Calculated properties

the gas-phase dissociation PH(OMe)⁻ → P(OMe) + H⁻ was studied in ωB97M-V//ωB97X-D3(BJ) (remark: not checked against measurements), where its dissociation energy at 0 K equals 3.23 eV.